First-principles data

bulk fcc Cu without defects (T = 0 K, pulled ⊥ (321), fixed transverse lattice, no shear, minimal cell (no slip possible), σ > 0 in tension) was studied in DFT (r2SCAN), where its σ_nn(ε = 18%) equals 21.2 GPa, its σ_nn(ε = 21%) equals 21.8 GPa, its σ_nn(ε = 24%) equals 22.2 GPa, its σ_nn(ε = 27%) equals 22.4 GPa, its σ_nn(ε = 27.75%) equals 22.4 GPa and its σ_nn(ε = 28.5%) equals 22.3 GPa.